compound & theory & remark & result \\
\hline
rhombohedral Pd20Te7(01-12) with a face-centered cubic Pd(100) overlayer & r²SCAN+rVV10 & - & work of separation 2.84 J m-2; shortest nearest-neighbor distance across the interface 2.47 Å; work function difference (film minus the substrate) 0.464 eV \\
α-GaF3(10-14) with a cubic BaNbO3(110) overlayer & r²SCAN+rVV10 & this method failed a lab check: work of separation & work of separation 2.13 J m-2 \\
TiO2(101) [I41/amd] with an orthorhombic AlGaN2(100) [wurtzite (11-20)] overlayer & r²SCAN+rVV10 & - & work of separation 1.50 J m-2; shortest nearest-neighbor distance across the interface 1.74 Å; potential step due to the interface dipole 0.116 eV \\
monoclinic Te2O5(001) with a trigonal MgI2(0001) overlayer & r²SCAN+rVV10 & - & work of separation 0.184 J m-2; shortest nearest-neighbor distance across the interface 3.29 Å; potential step due to the interface dipole -0.202 eV \\
rhombohedral GeTe(11-20) with a cubic KCl(100) overlayer & r²SCAN+rVV10 & - & work of separation 0.213 J m-2; shortest nearest-neighbor distance across the interface 3.49 Å; potential step due to the interface dipole -0.420 eV \\
P4/mmm FePt(101) on P42/mnm TiO2(101) & r²SCAN+rVV10 & this method failed a lab check: work of separation & work of separation 2.09 J m-2 \\
Fm-3m BaF2(111) on R-3m KLaO2(10-14), fit 2 & r²SCAN+rVV10 & - & work of separation 0.529 J m-2; shortest nearest-neighbor distance across the interface 2.57 Å; potential step due to the interface dipole 0.496 eV \\
I4/mmm In(101) on F-43m AlSb(111)B & r²SCAN+rVV10 & this method failed a lab check: work of separation & work of separation 0.980 J m-2 \\
chalcopyrite AgAlTe2(101) with a trigonal MgCl2(0001) overlayer & r²SCAN+rVV10 & - & work of separation 0.130 J m-2; shortest nearest-neighbor distance across the interface 3.63 Å; potential step due to the interface dipole -0.0122 eV \\
P63/mmc TaS2(0001) on Fm-3m Cu(111) & r²SCAN+rVV10 & - & work of separation 1.65 J m-2; shortest nearest-neighbor distance across the interface 2.21 Å; work function difference (film minus the substrate) 1.20 eV \\
orthorhombic Y3Ge5(010) with a hexagonal TaS2(0001) overlayer, fit 2 & r²SCAN+rVV10 & - & work of separation 1.44 J m-2; shortest nearest-neighbor distance across the interface 2.45 Å; work function difference (film minus the substrate) 2.54 eV \\
chalcopyrite CaGeN2(001) with a sulvanite-type Cu3VSe4(100) overlayer & r²SCAN+rVV10 & - & work of separation 0.887 J m-2; shortest nearest-neighbor distance across the interface 1.85 Å; potential step due to the interface dipole 1.06 eV \\
cubic GeTe(100) with a hexagonal InGaO3(11-20) overlayer & r²SCAN+rVV10 & - & work of separation 1.01 J m-2; shortest nearest-neighbor distance across the interface 2.04 Å; potential step due to the interface dipole -0.633 eV \\
cubic LaP(100) with a cubic PbSe(100) overlayer, fit 2 & r²SCAN+rVV10 & - & work of separation 0.633 J m-2; shortest nearest-neighbor distance across the interface 2.94 Å; potential step due to the interface dipole 0.428 eV \\
cubic BaS(100) with a cubic CdTe(100) overlayer & r²SCAN+rVV10 & - & work of separation 0.607 J m-2; shortest nearest-neighbor distance across the interface 2.59 Å; potential step due to the interface dipole 1.56 eV \\
orthorhombic Al4CO4(010) with a cubic PbS(100) overlayer & r²SCAN+rVV10 & - & work of separation 0.534 J m-2; shortest nearest-neighbor distance across the interface 2.28 Å; potential step due to the interface dipole -0.519 eV \\
rhombohedral BiFeO3(11-20) with an orthorhombic perovskite NaMgF3(001) overlayer & r²SCAN+rVV10 & - & work of separation 1.73 J m-2; shortest nearest-neighbor distance across the interface 1.99 Å; potential step due to the interface dipole -0.835 eV \\
hexagonal GaN(10-10) with a monoclinic Ir4Si5(001) overlayer & r²SCAN+rVV10 & this method failed a lab check: work of separation & work of separation 2.87 J m-2 \\
cubic ZnS(110) with an orthorhombic SiSe2(110) overlayer & r²SCAN+rVV10 & - & work of separation 0.275 J m-2; shortest nearest-neighbor distance across the interface 2.79 Å; potential step due to the interface dipole -0.560 eV \\
monoclinic HfO2(10-1) with a bct In(001) overlayer, fit 4 & r²SCAN+rVV10 & this method failed a lab check: work of separation & work of separation 0.739 J m-2 \\
hexagonal BN(0001) with a cubic YH2(111) overlayer & r²SCAN+rVV10 & this method failed a lab check: work of separation & work of separation 0.314 J m-2 \\
orthorhombic perovskite BaTiO3(010) with a cubic GaAs(110) overlayer & r²SCAN+rVV10 & - & work of separation 1.14 J m-2; shortest nearest-neighbor distance across the interface 1.97 Å; potential step due to the interface dipole 1.65 eV \\
4H SiC(11-20) with a trigonal CaSb2O6(10-12) overlayer & r²SCAN+rVV10 & - & work of separation 2.23 J m-2; shortest nearest-neighbor distance across the interface 1.74 Å; potential step due to the interface dipole -1.49 eV \\
interface between TiAl(101) and ZrO2(001) (tetragonal zirconia type) & r²SCAN+rVV10 & this method failed a lab check: a work of adhesion's change between two substrates & work of separation 1.98 J m-2; Wad (capped at 2γ_metal) 1.98 J m-2; Young's contact angle 91.8 degrees \\
Pbcn CaB2O4(001) on F-43m InP(110) & r²SCAN+rVV10 & - & work of separation 0.435 J m-2; shortest nearest-neighbor distance across the interface 2.22 Å; potential step due to the interface dipole -0.792 eV \\
tetragonal SrAu2O4(112) with a TiO2(110) [P42/mnm] overlayer & r²SCAN+rVV10 & - & work of separation 1.54 J m-2; shortest nearest-neighbor distance across the interface 1.67 Å; potential step due to the interface dipole -0.808 eV \\
orthorhombic Ba2PdF6(100) with a cubic perovskite RbCaF3(100) overlayer & r²SCAN+rVV10 & - & work of separation 1.13 J m-2; shortest nearest-neighbor distance across the interface 2.17 Å; potential step due to the interface dipole -2.19 eV \\
B2 PrHg(110) with a fcc Cu(111) overlayer & r²SCAN+rVV10 & - & work of separation 2.46 J m-2; shortest nearest-neighbor distance across the interface 2.62 Å; work function difference (film minus the substrate) 1.50 eV \\
tetragonal CuAlS2(110) with a hexagonal BN(0001) overlayer, fit 2 & r²SCAN+rVV10 & - & work of separation 0.257 J m-2; shortest nearest-neighbor distance across the interface 3.21 Å; potential step due to the interface dipole -0.166 eV \\
cubic InP(110) with an orthorhombic SrHfO3(001) overlayer & r²SCAN+rVV10 & - & work of separation 1.29 J m-2; shortest nearest-neighbor distance across the interface 2.15 Å; potential step due to the interface dipole -1.71 eV \\
Co2Si-type Ni2Ge(100) with a cubic CoSi2(110) overlayer, fit 2 & r²SCAN+rVV10 & - & work of separation 2.97 J m-2; shortest nearest-neighbor distance across the interface 2.10 Å; work function difference (film minus the substrate) 0.166 eV \\
P63/mmc Ti(10-10) on P212121 Ag2SiO3(011) & r²SCAN+rVV10 & this method failed a lab check: work of separation & work of separation 3.59 J m-2 \\